Calculated properties

* MnSnO<sub>4</sub> in Cmmm: r2SCAN+U shifted to the HSE06 gap theoretical absorption onset energy minus bandgap 0.84 eV, absorption threshold for vertical transitions at α = 10 μm⁻¹ 3.59 eV, coefficient of direct absorption for 589 nm light 0.00 per μm, η<sub>max</sub> of an ideal 0.5 μm thick solar cell (direct transitions only) 2.5 %
* NaPbAs in P6<sub>3</sub>mc: r2SCAN+rVV10 shifted to the HSE06 gap theoretical absorption onset energy minus bandgap 0.63 eV, absorption threshold for vertical transitions at α = 10 μm⁻¹ 1.82 eV, coefficient of direct absorption for 589 nm light 26 per μm, η<sub>max</sub> of an ideal 0.5 μm thick solar cell (direct transitions only) 2.3 %
* MgIn<sub>6</sub>WO<sub>12</sub> in P-1: r2SCAN+U shifted to the HSE06 gap theoretical absorption onset energy minus bandgap 1.61 eV, absorption threshold for vertical transitions at α = 10 μm⁻¹ 3.46 eV, coefficient of direct absorption for 589 nm light 1.2 per μm, η<sub>max</sub> of an ideal 0.5 μm thick solar cell (direct transitions only) 4.0 %
* Rb2UO2I4 in C2/m: r2SCAN shifted to the HSE06 gap+SOC theoretical absorption onset energy minus bandgap 0.06 eV, absorption threshold for vertical transitions at α = 10 μm⁻¹ 2.84 eV, coefficient of direct absorption for 589 nm light 0.00 per μm, η<sub>max</sub> of an ideal 0.5 μm thick solar cell (direct transitions only) 16.3 %
* TlTiVO6 in P42nm: r2SCAN shifted to the HSE06 gap theoretical absorption onset energy minus bandgap 0.48 eV, absorption threshold for vertical transitions at α = 10 μm⁻¹ 2.63 eV, coefficient of direct absorption for 589 nm light 0.015 per μm, η<sub>max</sub> of an ideal 0.5 μm thick solar cell (direct transitions only) 11.7 %
* LiZn2V3O8 in C2/c: r2SCAN+U shifted to the HSE06 gap theoretical absorption onset energy minus bandgap 0.19 eV, absorption threshold for vertical transitions at α = 10 μm⁻¹ 2.32 eV, coefficient of direct absorption for 589 nm light 0.00 per μm, η<sub>max</sub> of an ideal 0.5 μm thick solar cell (direct transitions only) 16.5 %
* Cs<sub>2</sub>TlBi in P2<sub>1</sub>/m: r2SCAN+rVV10 shifted to the HSE06 gap theoretical absorption onset energy minus bandgap 0.12 eV, absorption threshold for vertical transitions at α = 10 μm⁻¹ 1.43 eV, coefficient of direct absorption for 589 nm light 29 per μm, η<sub>max</sub> of an ideal 0.5 μm thick solar cell (direct transitions only) 20.0 %
* Ba<sub>2</sub>P<sub>7</sub>Cl in P2<sub>1</sub>/m: r2SCAN+rVV10 shifted to the HSE06 gap theoretical absorption onset energy minus bandgap 0.54 eV, absorption threshold for vertical transitions at α = 10 μm⁻¹ 2.87 eV, coefficient of direct absorption for 589 nm light 0.00 per μm, η<sub>max</sub> of an ideal 0.5 μm thick solar cell (direct transitions only) 8.3 %
* BaLa<sub>2</sub>TiN<sub>4</sub> in Cmcm: r2SCAN shifted to the HSE06 gap theoretical absorption onset energy minus bandgap 0.15 eV, absorption threshold for vertical transitions at α = 10 μm⁻¹ 2.96 eV, coefficient of direct absorption for 589 nm light 0.44 per μm, η<sub>max</sub> of an ideal 0.5 μm thick solar cell (direct transitions only) 17.9 %
* CuAuAl2O4 in P-6m2: r2SCAN shifted to the HSE06 gap theoretical absorption onset energy minus bandgap 0.61 eV, absorption threshold for vertical transitions at α = 10 μm⁻¹ 2.83 eV, coefficient of direct absorption for 589 nm light 0.00 per μm, η<sub>max</sub> of an ideal 0.5 μm thick solar cell (direct transitions only) 5.0 %
* Rb<sub>2</sub>GeAs<sub>2</sub>Se<sub>6</sub> in P-3: r2SCAN+rVV10 shifted to the HSE06 gap theoretical absorption onset energy minus bandgap 0.27 eV, absorption threshold for vertical transitions at α = 10 μm⁻¹ 1.25 eV, coefficient of direct absorption for 589 nm light 16 per μm, η<sub>max</sub> of an ideal 0.5 μm thick solar cell (direct transitions only) 23.6 %
* Y<sub>2</sub>NiCoO<sub>6</sub> in P2<sub>1</sub>/c: r2SCAN+U shifted to the HSE06 gap theoretical absorption onset energy minus bandgap 0.32 eV, absorption threshold for vertical transitions at α = 10 μm⁻¹ 2.14 eV, coefficient of direct absorption for 589 nm light 2.9 per μm, η<sub>max</sub> of an ideal 0.5 μm thick solar cell (direct transitions only) 17.2 %
* Fr<sub>2</sub>NaSb in P6<sub>3</sub>/mmc: r2SCAN+rVV10 shifted to the HSE06 gap theoretical absorption onset energy minus bandgap 0.29 eV, absorption threshold for vertical transitions at α = 10 μm⁻¹ 1.80 eV, coefficient of direct absorption for 589 nm light 33 per μm, η<sub>max</sub> of an ideal 0.5 μm thick solar cell (direct transitions only) 18.2 %
* Cs2KSnBr6 in I4/m: r2SCAN+rVV10 shifted to the HSE06 gap theoretical absorption onset energy minus bandgap 0.19 eV, absorption threshold for vertical transitions at α = 10 μm⁻¹ 0.87 eV, coefficient of direct absorption for 589 nm light 0.00 per μm, η<sub>max</sub> of an ideal 0.5 μm thick solar cell (direct transitions only) 3.2 %
* Rb<sub>2</sub>NbI<sub>5</sub>Br in I4mm: r2SCAN+rVV10 shifted to the HSE06 gap theoretical absorption onset energy minus bandgap 0.56 eV, absorption threshold for vertical transitions at α = 10 μm⁻¹ 2.48 eV, coefficient of direct absorption for 589 nm light 2.2 per μm, η<sub>max</sub> of an ideal 0.5 μm thick solar cell (direct transitions only) 17.2 %
* Cs<sub>2</sub>LaTa<sub>6</sub>O<sub>3</sub>Br<sub>15</sub> in P-31c: r2SCAN+rVV10 shifted to the HSE06 gap theoretical absorption onset energy minus bandgap 0.07 eV, absorption threshold for vertical transitions at α = 10 μm⁻¹ 3.43 eV, coefficient of direct absorption for 589 nm light 0.00 per μm, η<sub>max</sub> of an ideal 0.5 μm thick solar cell (direct transitions only) 16.4 %
* C<sub>21</sub>H<sub>15</sub>ClO in Cc: r2SCAN+rVV10 shifted to the HSE06 gap theoretical absorption onset energy minus bandgap 0.03 eV, absorption threshold for vertical transitions at α = 10 μm⁻¹ 2.92 eV, coefficient of direct absorption for 589 nm light 0.00 per μm, η<sub>max</sub> of an ideal 0.5 μm thick solar cell (direct transitions only) 5.5 %
* Na<sub>3</sub>CeSc<sub>2</sub>S<sub>6</sub> in C2/m: r2SCAN shifted to the HSE06 gap theoretical absorption onset energy minus bandgap 0.05 eV, absorption threshold for vertical transitions at α = 10 μm⁻¹ 5.26 eV, coefficient of direct absorption for 589 nm light 0.00 per μm, η<sub>max</sub> of an ideal 0.5 μm thick solar cell (direct transitions only) 8.1 %
* Tl<sub>2</sub>PbZrS<sub>4</sub> in C2/c: r2SCAN+rVV10 shifted to the HSE06 gap theoretical absorption onset energy minus bandgap 0.98 eV, absorption threshold for vertical transitions at α = 10 μm⁻¹ 2.77 eV, coefficient of direct absorption for 589 nm light 0.00 per μm, η<sub>max</sub> of an ideal 0.5 μm thick solar cell (direct transitions only) 7.8 %
* Cs4PtTe in P4/mmm: r2SCAN shifted to the HSE06 gap+SOC theoretical absorption onset energy minus bandgap 0.41 eV, absorption threshold for vertical transitions at α = 10 μm⁻¹ 3.09 eV, coefficient of direct absorption for 589 nm light 0.93 per μm, η<sub>max</sub> of an ideal 0.5 μm thick solar cell (direct transitions only) 17.1 %
* Ge<sub>2</sub>MoF<sub>8</sub> in P-1: r2SCAN+U+rVV10 shifted to the HSE06 gap theoretical absorption onset energy minus bandgap 1.00 eV, absorption threshold for vertical transitions at α = 10 μm⁻¹ 5.04 eV, coefficient of direct absorption for 589 nm light 0.00 per μm, η<sub>max</sub> of an ideal 0.5 μm thick solar cell (direct transitions only) 3.8 %
* Tl<sub>2</sub>PbTcBr<sub>8</sub> in P2/m: r2SCAN+rVV10 shifted to the HSE06 gap theoretical absorption onset energy minus bandgap 0.10 eV, absorption threshold for vertical transitions at α = 10 μm⁻¹ 2.13 eV, coefficient of direct absorption for 589 nm light 7.3 per μm, η<sub>max</sub> of an ideal 0.5 μm thick solar cell (direct transitions only) 24.2 %
* Ca<sub>3</sub>Fe<sub>3</sub>N<sub>5</sub> in P-1: r2SCAN shifted to the HSE06 gap theoretical absorption onset energy minus bandgap 0.02 eV, absorption threshold for vertical transitions at α = 10 μm⁻¹ 2.46 eV, coefficient of direct absorption for 589 nm light 0.00 per μm, η<sub>max</sub> of an ideal 0.5 μm thick solar cell (direct transitions only) 19.1 %
* Ba3ScAl2O8 in C2/m: r2SCAN shifted to the HSE06 gap theoretical absorption onset energy minus bandgap 0.21 eV, absorption threshold for vertical transitions at α = 10 μm⁻¹ 2.43 eV, coefficient of direct absorption for 589 nm light 0.00 per μm, η<sub>max</sub> of an ideal 0.5 μm thick solar cell (direct transitions only) 14.1 %